Computed values

BLYP+D3(BJ) gives ZnSiN2 (R3m) (-0.5% biaxial strain in the (10-10) plane) a volume of 10.6 Å^3/atom.
r²SCAN+D3(BJ) predicts that Cs3ReO4 (I-42m) has a computed smallest direct gap of 2.410 eV.
r²SCAN+D3(BJ)-ATM gives AgLiPd2Hf2 (Amm2) a volume of 17.0 Å^3/atom.
r²SCAN+D3(BJ) gives TiV2S5Te (P3m1) a frequency of the lowest Γ-point optical mode (negative values denote imaginary frequencies) of 22.39 cm^-1.
PET-OMat-S (machine-learned potential) predicts that GeSi7 (Cm) (on the lattice of SnSi7) (remark: without LO-TO splitting) has a highest optical phonon frequency at Γ of 470 cm^-1.
r²SCAN-L gives AlTi6Sb2 (P-62m) (remark: doubtful: it includes the strain energy of another functional's geometry) a formation energy of -0.42 eV atom⁻¹.
HSE06 hybrid DFT predicts that Bi2AuGa (R3m) (remark: without LO-TO splitting) has a highest optical phonon frequency at Γ of 184 cm^-1.
DFT (PBEsol) predicts that Co3Fe2Ge (P-3m1) has a formation energy of -0.13 eV atom⁻¹.
HSE06 hybrid DFT gives La2BCl (R-3m) a C13 of 27.22 GPa, a C33 of 56.87 GPa, a C44 of 28.39 GPa, a Voigt-Reuss-Hill Poisson ratio ν_VRH of 0.259, a polycrystalline longitudinal sound velocity of 3.949 km s⁻¹ and an aggregate shear-wave velocity V_S of 2.252 km s⁻¹.
GFN1-xTB (tight binding) gives zincblende SiGe (+2% biaxial strain in the (110) plane, other dimensions held) a strain energy per atom of 9.721 meV/atom and a half-trace of the in-plane stress tensor (compression negative) of 3.183 GPa.
PET-OMAD-S (machine-learned potential) predicts that Be3CdZn3Se7 (R3m) (remark: without LO-TO splitting) has a highest optical phonon frequency at Γ of 540 cm^-1.
r2SCAN meta-GGA gives Mo3TaW2 (P2/m) (on the lattice of Ti2TaMo3) a room-temperature resistivity of 5.5 μΩ cm.
DFT (PBEsol) gives Ti3CoIr2Al6 (Cmmm) (at 5 GPa) a volume of 13.9 Å^3/atom.
PET-OMat-S (machine-learned potential) gives Zr4Hf (I4/m) a VRH shear modulus G of 30.28 GPa, a Young's modulus (Voigt–Reuss–Hill average) of 81.24 GPa, a C11 of 118.0 GPa, a C12 of 65.93 GPa, a C13 of 72.35 GPa and a C33 of 111.0 GPa.
HSE06+D3(BJ) gives Hf3SSe5 (P3m1) a computed smallest direct gap of 2.064 eV.
DFT-LDA predicts that Al2In2N3Sb (Pm) (-1.5% biaxial strain in the (100) plane) has an electronic density of states near the Fermi level (within about 0.2 eV) of 0.170 states/eV per atom.